Within PBE, TiSnS4 in P-3m1 is found to have a hole mass (harmonic mean over directions) of 0.742 m_e.

ScHS2 in Cmc21, #36 ((010) in-plane biaxial strain of +0.5%) was studied in PBE+D3(BJ), where its lattice constant a equals 3.738 Å, its lattice constant b equals 15.89 Å, its lattice constant c equals 5.110 Å, its density equals 2.410 g/cm³, its mean distance to the nearest neighbour equals 1.954 Å and its shortest distance from S to its first shell of neighbours equals 1.367 Å.

Rh2Cu3Al3 in P-6m2, #187 was studied in SevenNet-l3i5 (machine-learned potential), where its lowest optical phonon at the zone centre (negative if imaginary) equals -52.92 cm⁻¹.

Within LAK, AuSbO2 in R-3m is found to have a calculated smallest direct gap of 1.953 eV.

Within LAK, Ta3Nb5N8 in Imm2, #44 ([001] axis strained uniaxially by -2.4%) is found to have a density of states within about 0.4 eV of the Fermi level of 0.146 states/eV per atom.

Within PBE, NaLiTa2O6 in R32, #155 is found to have a hole mass (harmonic mean over directions) of 2.333 m_e.

Within LDA, HP-LaPtSn (remark: doubtful) is found to have a density of states within about 0.2 eV of the Fermi level of 0.322 states/eV per atom.

Fe2Pt3Mn3 in P-4m2, #115 was studied in PET-OMat-S (machine-learned potential) (remark: not the ground state), where its volume equals 13.7 Å³ per atom.

VRuO4 in Cmmm (-1.2% uniaxial strain along [001]) was studied in CHGNet 0.3.0 (machine-learned potential) (remark: doubtful: it relaxed to a cell whose proportions differ from the given one's by over 8%), where its volume equals 10.6 Å³ per atom.

Within r²SCAN+D3(BJ), SnGeSe4 in P-3m1, #164 ((0001) in-plane biaxial strain of +1%) is found to have an energy relative to the unstrained cell of 2.035 meV/atom and a mean in-plane stress, positive in tension of 1.355 GPa.

Within PET-OMAD-S (machine-learned potential), AgCu2Al in R3m, #160 (at 3 gigapascals) is found to have a volume of 13.1 Å³ per atom.

MoNbSe4 in P-6m2, #187 was studied in MS2, where its density of states within about 0.2 eV of the Fermi level equals 0.453 states/eV per atom.

Within HSE06@PBE, Zn4S3Se in P3m1, #156 ([0001] axis strained uniaxially by +2%) is found to have a calculated band gap of 2.76 eV.

Within LDA, CdTiO2S in P4/mmm, #123 (lattice parameters set to PbTiO2S values) is found to have a density of states within about 0.2 eV of the Fermi level of 0.148 states/eV per atom.

A sheet of AlBSb2 was studied in LDA, where its ionization potential equals 4.96 eV.

Within PBEsol, AgGaSSe in I212121 is found to have a density of 5.267 g/cm³, a mean distance to the nearest neighbour of 2.390 Å, a lattice constant a of 5.694 Å, a lattice constant b of 5.879 Å, a lattice constant c of 10.87 Å and a mean distance from the Ag site to its 4 nearest neighbours of 2.555 Å.